First-principles data

Calculations on orthorhombic Ge₃Hf₃Pt₂ in Cmcm with DFT-r2SCAN yield a magnetization M of 0.00 μB per atom.